First-principles data

We ran PBE on the (101) ZnIn<sub>2</sub> surface (I4/mcm) (t<sub>film</sub> = 6.3 Å) and found that its N(E) within ~0.2 eV of E<sub>F</sub> is 0.518 states/eV per atom.